Simulation summary

* non-crystalline InGaZnO4, O atom (bonded to 3 In and 1 Ga; 3.79 Å from the defect) at interstitial H (charge -1; as a hydroxyl; nearest metals Ga at 2.3 Å, In at 2.8 Å, In at 2.9 Å, In at 3.2 Å and In at 3.3 Å): LAK on r²SCAN geometries (remark: such values missed their lab check; a learned potential made the glass; it may ionize in a larger cell; metals trap two of the electrons, and in HSE06 such forms are almost never as stable as charge +1) ¹⁷O quadrupolar coupling constant C_Q 1.73 MHz
* a-GaZnO (Ga:Zn = 1:2), O atom (bonded to 1 Ga and 2 Zn; to 1 Ga and 3 Zn without the defect; 2.76 Å from the defect) at interstitial H (charge -1; as a hydroxyl; nearest metals Ga at 2.4 Å, Zn at 2.5 Å, Zn at 2.5 Å, Zn at 2.6 Å and Zn at 3.0 Å): LAK on r²SCAN geometries (remark: such values missed their lab check; a learned potential made the glass; it may ionize in a larger cell; metals trap two of the electrons, and in HSE06 such forms are almost never as stable as charge +1) ¹⁷O quadrupolar coupling constant C_Q 3.68 MHz
* amorphous oxide with a metal composition of In:Ga:Zn = 1:1:2, O atom (bonded to 1 In and 2 Zn at 1.88 to 2.08 Å), pristine structure from quench run 3: HSE06 on r²SCAN geometries (remark: such values missed their lab check; a learned potential made the glass) ¹⁷O quadrupolar coupling constant C_Q 4.58 MHz
* amorphous oxide with a metal composition of In:Ga:Zn = 3:1:1, O atom (bonded to 3 In and 1 Zn at 1.95 to 2.45 Å), pristine structure from quench run 2: r²SCAN with semicore states (remark: such values missed their lab check; a learned potential made the glass) ¹⁷O quadrupolar coupling constant C_Q 1.68 MHz
* amorphous In-Ga oxide (In:Ga = 2:1), O atom (bonded to 3 In; 3.26 Å from the defect) at interstitial H (charge +1; as a hydroxyl; nearest metals Ga at 2.4 Å, In at 2.7 Å, Ga at 2.8 Å, Ga at 3.0 Å and In at 3.2 Å): r²SCAN (remark: such values missed their lab check; a learned potential made the glass) ¹⁷O quadrupolar coupling constant C_Q 4.45 MHz, quadrupolar asymmetry parameter ηQ 0.52
* amorphous oxide with a metal composition of In:Ga:Zn = 4:2:3, O atom (bonded to 3 In and 1 Ga; 3.06 Å from the defect) at an O vacancy (charge 0; the missing O was bonded to 2 In and 1 Ga; nearest metals Ga at 1.6 Å, In at 1.8 Å, In at 1.9 Å, In at 3.1 Å and Ga at 3.3 Å): HSE06 on r²SCAN geometries (remark: such values missed their lab check; a learned potential made the glass) ¹⁷O quadrupolar coupling constant C_Q -3.09 MHz
* amorphous In-Ga oxide (In:Ga = 3:1), O atom (bonded to 3 In and 1 Ga; 3.09 Å from the defect) at an O vacancy holding one H (charge -1; as H on metal; the missing O was bonded to 3 In and 1 Ga; nearest metals Ga at 1.3 Å, In at 1.7 Å, In at 2.6 Å, In at 2.6 Å and In at 3.7 Å): HSE06 on r²SCAN geometries (remark: such values missed their lab check; a learned potential made the glass; metals trap two of the electrons, and in HSE06 such forms are almost never as stable as charge +1) ¹⁷O quadrupolar coupling constant C_Q -2.71 MHz
* a-InGaO (In:Ga = 1:2), O atom (bonded to 1 In and 3 Ga; 3.57 Å from the defect) at interstitial H (charge -1; as a hydroxyl; nearest metals Ga at 2.3 Å, Ga at 2.5 Å, In at 2.7 Å, Ga at 2.9 Å and In at 3.1 Å): LAK on r²SCAN geometries (remark: such values missed their lab check; a learned potential made the glass; metals trap two of the electrons, and in HSE06 such forms are almost never as stable as charge +1) ¹⁷O quadrupolar coupling constant C_Q 3.25 MHz
* amorphous In-Ga-Zn oxide (In:Ga:Zn = 4:1:1), O atom (bonded to 3 In; 2.96 Å from the defect) at an O vacancy holding two H (charge 0; as two H on metals; the missing O was bonded to 3 In and 1 Zn; nearest metals In at 2.1 Å, In at 2.1 Å, In at 2.1 Å, In at 3.3 Å and In at 3.8 Å): HSE06 on r²SCAN geometries (remark: such values missed their lab check; a learned potential made the glass; includes a lasting rearrangement of the glass) ¹⁷O quadrupolar coupling constant C_Q 4.66 MHz
* amorphous oxide with a metal composition of In:Ga:Zn = 1:2:1, O atom (bonded to 2 In, 1 Ga and 1 Zn; 2.85 Å from the defect) at interstitial H (charge -1; as H on metal; nearest metals Zn at 1.6 Å, In at 2.2 Å, Ga at 2.2 Å, Ga at 3.3 Å and Zn at 3.6 Å): HSE06 on r²SCAN geometries (remark: such values missed their lab check; a learned potential made the glass; usually not the lowest form at this charge; includes a lasting rearrangement of the glass; the sign means little, as η is near 1) ¹⁷O quadrupolar coupling constant C_Q -2.61 MHz
* a-InGaO (In:Ga = 1:1), O atom (bonded to 3 In; 2.95 Å from the defect) at an O vacancy holding one H (charge -1; as H on metal; the missing O was bonded to 3 In; nearest metals In at 1.7 Å, In at 1.9 Å, In at 2.4 Å, Ga at 3.4 Å and In at 3.4 Å): HSE06 on r²SCAN geometries (remark: such values missed their lab check; a learned potential made the glass; metals trap two of the electrons, and in HSE06 such forms are almost never as stable as charge +1) ¹⁷O quadrupolar coupling constant C_Q 3.93 MHz
* a-GaZnO (Ga:Zn = 2:1), O atom (bonded to 3 Ga; 2.96 Å from the defect) at interstitial H (charge -1; as a hydroxyl; nearest metals Ga at 2.5 Å, Ga at 2.5 Å, Zn at 2.6 Å, Zn at 2.7 Å and Ga at 3.1 Å): HSE06 on r²SCAN geometries (remark: such values missed their lab check; a learned potential made the glass; metals trap two of the electrons, and in HSE06 such forms are almost never as stable as charge +1; includes a lasting rearrangement of the glass) ¹⁷O quadrupolar coupling constant C_Q 6.67 MHz
* amorphous oxide with a metal composition of In:Ga:Zn = 2:1:2, O atom (bonded to 2 In and 2 Zn; 2.70 Å from the defect) at interstitial H (charge -1; as a hydroxyl; nearest metals Ga at 2.4 Å, Zn at 2.4 Å, Zn at 2.6 Å, Zn at 2.7 Å and Zn at 2.9 Å): r²SCAN (remark: such values missed their lab check; a learned potential made the glass; metals trap two of the electrons, and in HSE06 such forms are almost never as stable as charge +1; includes a lasting rearrangement of the glass) ¹⁷O quadrupolar coupling constant C_Q 1.93 MHz, quadrupolar asymmetry parameter ηQ 0.52
* amorphous oxide with a metal composition of In:Ga:Zn = 2:2:1, O atom (bonded to 2 In and 2 Zn; 2.95 Å from the defect) at interstitial H (charge +1; as a hydroxyl; nearest metals Ga at 2.3 Å, Ga at 2.5 Å, Ga at 2.5 Å, In at 2.6 Å and Zn at 3.0 Å): HSE06 on r²SCAN geometries (remark: such values missed their lab check; a learned potential made the glass) ¹⁷O quadrupolar coupling constant C_Q -2.75 MHz
* amorphous oxide with a metal composition of In:Ga:Zn = 1:3:2, O atom (neighbours Ga at 1.82 Å (which has 4 O), Zn at 1.89 Å (4 O), In at 2.10 Å (5 O); 2.66 Å from the defect) at interstitial H (charge -1; as H on metal; nearest metals Zn at 1.8 Å, In at 1.9 Å, Ga at 2.7 Å, In at 3.2 Å and Ga at 3.2 Å): r²SCAN (remark: such values missed their lab check; a learned potential made the glass; usually not the lowest form at this charge) ¹⁷O quadrupolar coupling constant C_Q 5.30 MHz, quadrupolar asymmetry parameter ηQ 0.55
* a-InZnO (In:Zn = 1:3), O atom (bonded to 1 In and 3 Zn; 3.06 Å from the defect) at an O vacancy holding one H (charge +1; as H on metal; the missing O was bonded to 3 In and 1 Zn; nearest metals Zn at 2.0 Å, In at 2.1 Å, In at 2.2 Å, In at 2.7 Å and Zn at 2.8 Å): r²SCAN (remark: such values missed their lab check; a learned potential made the glass; the sign means little, as η is near 1) ¹⁷O quadrupolar coupling constant C_Q 2.89 MHz, quadrupolar asymmetry parameter ηQ 0.93